Computed values

compound  case  functional  remark  nuclear quadrupole coupling constant C_Q of ¹⁷O [MHz]
amorphous form of InGaZnO4  O atom (bonded to 1 In and 2 Ga; 3.26 Å from the defect) at interstitial H (charge +1; as a hydroxyl; nearest metals In at 2.6 Å, Ga at 2.7 Å, Zn at 2.7 Å, Zn at 2.8 Å and Ga at 3.0 Å)  LAK on r²SCAN geometries  such values missed their lab check; a learned potential made the glass  4.74